* MgHf4N5 (space group I4/m), (001) surface plane: RPBE H adsorption energy (RPBE) -0.327 eV
* ferroelectric LiTaO3: r²SCAN net magnetic moment μ 0.0 μ_B/atom
* PrBi7Sn6O24 (space group P1): r²SCAN bulk modulus B_0 83 GPa
* MnFe2Co3 (space group P-3m1): r²SCAN shear elastic modulus 127 GPa, Young's modulus (Y) 315 GPa
* MnNi7 (space group Fm-3m), boron in an interstitial position: r²SCAN E_bind (single B interstitial) -0.06 eV, excess volume of the cell with one added B atom over the pristine cell 8.3 Å3, Δμ_tot of the cell upon incorporation of a single B atom -0.51 μ_B
* Bi3GeS6 (space group R-3): r²SCAN+rVV10 volume 26 Å3/atom
* TiS2 (space group R-3m): rev-vdW-DF2 ΔH_f -1.4 eV per atom; vs measured: TiS2 (A (low-temperature solid), P-3m1): formation enthalpy = -1.4064 eV/atom (298 K)
* La3Al4 (space group Immm): r²SCAN net magnetic moment μ 0.0 μ_B/atom
* ErIrSn (space group P-62m), (10-10) surface plane: r²SCAN E_vac − E_F 3.7 eV
* GaSi3C3N (space group Pm), lithium in an interstitial position: r²SCAN (remark: may include the filling of a band) E_bind (single Li interstitial) -3.18 eV, intercalation voltage for one added Li atom -3.18 V
* Mg2CdTeSe2 (space group P63mc), (10-10) surface: r²SCAN+rVV10 ionisation energy 5.5 eV
* ZrNb5C5 (space group C2/m), (101) surface plane: r²SCAN surface energy per unit area 1.9 J m-2
* tetragonal Nb4N3, chlorine in an interstitial position: r²SCAN E_bind (single Cl interstitial) -2.46 eV, excess volume of the cell with one added Cl atom over the pristine cell 14.8 Å3, Δμ_tot of the cell upon incorporation of a single Cl atom 0.00 μ_B
* Ca2VO4 (space group P2_1/c), (001) surface plane, on: anion: r²SCAN+U H adsorption energy at an anion site 0.21 eV
* LaMg4Ag2 (space group P42/mnm): r²SCAN+rVV10 mass density 4.72 g/cm^3, formation energy ΔE_cp relative to the most competing phases -4 meV/atom, cohesive energy 2.74 eV per atom, N(E_F) 0.47 per eV per atom
* In7GaSi8O28 (space group C2), (100) surface plane: r²SCAN ionisation energy 8.1 eV